Simulation summary

formula & space group & theory & calculated least direct gap [eV] \\
\hline
monoclinic Ba$_{2}$GeSb$_{2}$ & P2$_{1}$/c & HSE06 & 0.92 \\